Simulation summary

crystal, symmetry, case, functional, result
TiWC2, P63/mmc, partner: Ni(001), DFT (r2SCAN), work of adhesion at the interface with Ni(001) calculated with the r2SCAN functional 3.64 J/m^2
TaWC2, "P-6m2, no. 187", partner: Ni(001), DFT (r2SCAN), work of adhesion at the interface with Ni(001) calculated with the r2SCAN functional 4.08 J/m^2; r2SCAN wetting ratio with Ni(001) 0.80; specific interfacial energy in contact with nickel (001) using the r2SCAN functional 1.68 J/m^2